DFT results

* rhombohedral barium titanium oxide (space group R3m, rhombohedral), In substitutional on Ti: HSE06 distance from the In atom to its nearest neighbour, O (charge +1) 2.11 Å, displacement of the In atom from the lattice site (charge +1) 0.17 Å, distance from the In atom to its nearest neighbour, O (charge -1) 2.12 Å, displacement of the In atom from the lattice site (charge -1) 0.18 Å